First-principles data

Task: estimate the optB88-vdW//rev-vdW-DF2 result for atomic Cl adsorbed on Ni/Si-terminated NiSi(010) (axes b < a < c) (remark: the same calculation in rev-vdW-DF2 missed its lab check).
Answer: chemisorption or physisorption energy (negative if bound) -3.59 eV and formation energy relative to HCl(g) and H$_{2}$(g) -1.38 eV

Task: estimate the LAK + Boltzmann transport with a constant mean free path result for Ca3Au4 (R-3) (r2SCAN structure) (remark: the same calculation in r2SCAN missed its lab check).
Answer: ordinary Hall coefficient for B ∥ a and ω$_{cτ}$ ≪ 1 at 295 K (R$_{H}$ < 0 for electrons) -2.61 ×10⁻¹⁰ m³/C, initial slope dρ_H/dB of the ordinary Hall resistivity at 295 K for B ∥ c (negative if electron-like) -4.62 ×10⁻¹⁰ m³/C and directionally averaged low-field Hall coefficient R$_{0}$ at T = 295 K -3.28 ×10⁻¹⁰ m³/C

Task: estimate the DFT (LDA) result for P21/c Hf$_{0.5}$Zr$_{0.5}$O$_{2}$ with 3.12% of the cations replaced by Ca, charge-balanced by O vacancies at 1.56% site concentration (epitaxially strained to the (001) plane of the polar phase at -3% biaxial strain, in its own lowest-energy orientation, single Zr$_{16}$Hf$_{15}$CaO$_{63}$ SQS) (remark: not checked against measurements).
Answer: average clamped static dielectric constant 17.2, static ε$_{zz}$ at fixed strain, z along the film normal, the long axis along z and the twofold axis normal to z 14.9, average high-frequency dielectric constant ε$_{∞}$ 5.14, smallest principal component of the clamped static dielectric tensor 14.7, middle eigenvalue of the static dielectric tensor at fixed strain 18.0 and largest principal static ε$_{r}$ at constant strain 19.1

Q: What does DFT-HSE06 give for a regular Zn-O bond near the interface of amorphous Al2O3 on amorphous InGaZn4O7 (0.1 Å into the amorphous InGaZn4O7 from interface 2, total charge 0, reaction: Zn-O + H2O → Zn-OH + H-O) (remark: one path at one site in one model; the bonds that change differ from those named; an end point may not be fully relaxed; more than one step, with one saddle converged; not checked against measurements)?
A: The forward reaction barrier is 1.13 eV.

Q: What does DFT-r2SCAN give for Cl at an interstitial site ($\mathrm{Cl_{i}}$) in LiNbO3-type LiTaO$_{3}$?
A: The Bader charge of the Cl atom in charge state +5 is 1.64 e and the Bader charge of the Cl atom in charge state -1 is -0.66 e.

Task: estimate the r2SCAN ΔSCF on r2SCAN+rVV10 geometries result for an N atom (in C6H18HfN3; bonded to 2 C and Hf; one of 2 alike) of the adsorbed product of the step Hf(NMe2)4 → Hf(NMe2)3* + NMe2* on O(2×2)/Ru(0001) surface with hcp-site O at 1/4 ML coverage (areal coverage of 0.99 per square nanometer) (remark: not checked against measurements; the product may have lower forms; the hole is probably overscreened in this small cell).
Answer: N 1s core-electron binding energy shift (ΔCEBE) from N attached to 2 C and one Hf in an isolated Hf(NMe2)4 molecule after adding the work function of the surface without adsorbate -0.08 eV and final-state (screening) part of the N 1s shift (relative to N bonded to 2 C and Hf in gaseous Hf(NMe2)4, after adding the adsorbate-free surface's work function) -1.68 eV

Q: What does r2SCAN+rVV10+SOC give for S-substitutional Cr in freestanding ML 2H-MoS$_{2}$ (remark: such values missed their lab check)?
A: The (+1/0) level relative to the valence band maximum is 0.25 eV, the (+1/0) level's depth below the conduction band minimum is 1.48 eV, the (+1/0) charge transition level relative to the vacuum level is -5.87 eV, the (0/-1) level relative to the valence band maximum is 1.27 eV, the (0/-1) level's depth below the conduction band minimum is 0.46 eV and the (0/-1) charge transition level relative to the vacuum level is -4.86 eV.

Task: estimate the transition-state theory on HSE06-D3(BJ)//r2SCAN+rVV10 result for the etch step (*Si)GeHF2 + HF(g) → *SiH + GeHF3(g) (HF breaking the last Ge-Si back bond) on Si(111), with one H on each top Si atom (1.15 nm² cell) (remark: r2SCAN+rVV10 missed its lab check on barriers).
Answer: log10 of the elementary-step rate per free surface site in s⁻¹ from the gas at p = 1 Torr and T = 25 °C -25.2, log10 of the elementary-step rate per free surface site in s⁻¹ from the gas at p = 1 Torr and T = 250 °C -13.3, log10 of the elementary-step rate per free surface site in s⁻¹ from the gas at p = 1 Torr and T = 600 °C -6.9, log10(k/s⁻¹) for barrier crossing from the adsorbed state at 25 °C -20.6, log10(k/s⁻¹) for barrier crossing from the adsorbed state at 250 °C -6.7 and log10(k/s⁻¹) for barrier crossing from the adsorbed state at 600 °C 0.7

Q: What does LAK give for an O vacancy in a stack of monoclinic HfO2(001) between TaN(001) electrodes (4.6 Å from the electrode's outer plane at interface 2, in the monoclinic HfO2, at a site bonded to 3 Hf, 7.5×10¹³ per cm²) (remark: one site in one model; unstable Bader basins)?
A: The electron transfer to the electrode from the defect (QTAIM/Bader), number of electrons is 0.00.

Q: What does B3LYP-D4/C-PCM give for the third transition state in the aqueous cleavage of the Si-N bond of Si(NH2)2F-NHSiH3 (a cluster model of silicon nitride) by acid hydrolysis with H3O⁺ (4 further explicit waters, etchant at 1 mol/L, associative path; at this point: H transfer)?
A: The interatomic distance r(Si-N) for the bond to the departing group is 1.807 Å and the modulus of the imaginary frequency ω$_{i}$ is 826 cm⁻¹.

Q: What does HSE06-D3(BJ)//r2SCAN+rVV10 give for the reaction Zr* + 4 F* + 2 pyridine(g) → ZrF4(py)2(g) (py = pyridine) at the added Zr atom (originally bonded to 6 F) on β-ZrF4(100) with one added ZrF4 unit (1.54 nm² cell) (remark: not checked against measurements)?
A: The overall energy of reaction per atom etched is -0.38 eV.

Task: estimate the r2SCAN-D4//ωB97X-D3(BJ) result for the gas-phase dissociative electron attachment e⁻ + GaH(OtBu) → GaH + OtBu⁻ (remark: not checked against measurements).
Answer: thermochemical threshold E$_{th}$(0 K) 0.81 eV

Task: estimate the DFT-r2SCAN result for an H atom (neighbours Zn at 1.78 Å (which has 4 O), In at 2.18 Å (4 O); nearest O at 2.37 and 2.42 Å) with the most spin in its sphere at an O vacancy holding two H (charge +1; as two H on metals; the missing O was bonded to 3 In and 1 Zn; nearest metals In at 2.0 Å, Zn at 2.1 Å, In at 2.3 Å, In at 2.5 Å and Zn at 3.6 Å) in amorphous phase of In-Ga-Zn-O with 2:1:2 cation stoichiometry (remark: a learned potential made the glass; the structure isn't a minimum in HSE06; this form is never the stable one in HSE06).
Answer: ¹H Fermi contact hyperfine coupling 761 MHz, smallest-magnitude principal value of the ¹H hyperfine tensor 758 MHz, A$_{mid}$(¹H) (hyperfine principal value of intermediate magnitude) 762 MHz and principal value of A(¹H) with the largest magnitude 763 MHz

Task: estimate the harmonic transition-state theory on optB88-vdW//rev-vdW-DF2 result for AlH(CH$_{3}$)Cl* → AlH(CH$_{3}$)* + Cl* on Al/Rh-terminated RhAl(110) (remark: the same calculation in rev-vdW-DF2 missed its lab check on barriers).
Answer: log10 of the rate constant of the forward reaction in s⁻¹ at 200 °C 11.3, log10 of the rate constant of the forward reaction in s⁻¹ at 300 °C 11.6, log10 of the rate constant of the forward reaction in s⁻¹ at 400 °C 11.8 and log10 of the reactive sticking coefficient at 300 °C 0.0

Q: What does DFT-r2SCAN give for a doubly H-occupied O vacancy in amorphous indium gallium zinc oxide (In:Ga:Zn = 1:4:1) (remark: a learned potential made the glass; not checked against measurements)?
A: The standard deviation over sites of the reaction energy per H for filling the vacancy from H$_{2}$ gas, charge state 0 empty and 0 filled, Fermi level at the CBM is 0.23 eV and the standard deviation over sites of the reaction energy per H for filling the vacancy from H$_{2}$ gas, charge state +2 empty and 0 filled, Fermi level at the CBM is 0.22 eV.

Task: estimate the DFT-PBEsol result for perovskite SrTiO3 with 6 Y for Sr and 6 Al for Ti in 8 formula units (one quasi-random cell, stress-free, space group Pm) (remark: not checked against measurements).
Answer: calculated band gap 2.94 eV